When monoclinic Sc$_2$AsN (Cm, no. 8) is calculated with DFT-PBEsol, the mass per unit volume is 3.926 g/cm³, the ⟨d$_{NN}$⟩ is 2.211 Å, the a is 7.069 Å, the unit-cell parameter b is 11.87 Å, the lattice constant c is 5.411 Å and the β (conventional cell) is 90.00 °.

When rhombohedral K$_3$SI (R3, no. 146) is calculated with DFT-PBE, the mass per unit volume is 2.072 g/cm³, the ⟨d$_{NN}$⟩ is 3.179 Å, the a is 8.410 Å, the lattice constant c is 10.84 Å and the mean distance d$_{avg}$ of the 2 nearest atoms from the K site is 3.050 Å.

When monoclinic Al$_2$P$_3$ (C2/m, no. 12) is calculated with DFT-PBEsol, the mass per unit volume is 2.581 g/cm³, the ⟨d$_{NN}$⟩ is 2.312 Å, the a is 5.506 Å, the unit-cell parameter b is 16.47 Å, the lattice constant c is 4.266 Å and the β (conventional cell) is 102.2 °.

When MgCo6Sn6 (P6/mmm) is calculated with DFT-r2SCAN, the mass per unit volume is 8.815 g/cm³, the ⟨d$_{NN}$⟩ is 2.623 Å, the a is 5.325 Å, the lattice constant c is 8.364 Å and the first-shell ⟨d⟩ at the Sn site is 2.661 Å.

We ran DFT-PBE on Hg2TeS (P4/mmm) and found that its mass per unit volume is 9.539 g/cm³, its ⟨d$_{NN}$⟩ is 3.075 Å, its a is 3.490 Å, its lattice constant c is 8.015 Å and its mean distance d$_{avg}$ of the 13 nearest atoms from the Hg site is 3.289 Å.

We ran PBE+D3(BJ) on TaBiI (P3m1) and found that its mass per unit volume is 10.79 g/cm³, its ⟨d$_{NN}$⟩ is 2.889 Å, its a is 3.412 Å, its lattice constant c is 7.891 Å and its mean distance d$_{avg}$ of the 3 nearest atoms from the Bi site is 3.038 Å.

We ran DFT-PBEsol on hexagonal MgZn$_2$Te$_3$ (P6$_3$mc, no. 186) and found that its mass per unit volume is 5.019 g/cm³, its ⟨d$_{NN}$⟩ is 2.653 Å, its a is 4.354 Å, its lattice constant c is 21.68 Å and its mean distance d$_{avg}$ of the 4 nearest atoms from the Mg site is 2.748 Å.

When monoclinic HfSi$_5$N$_8$ (Pm, no. 6) is calculated with DFT-PBE, the mass per unit volume is 4.397 g/cm³, the ⟨d$_{NN}$⟩ is 1.760 Å, the a is 7.825 Å, the unit-cell parameter b is 3.004 Å, the lattice constant c is 7.864 Å and the β (conventional cell) is 118.3 °.